Crystal, Symmetry, Method, Mean Au–neighbor distance (4 nearest neighbors) [Å]
triclinic AgAuCdO4, P-1, HSE06, 1.986
Ba2Y2AgAuTe6, Amm2, r²SCAN, 2.793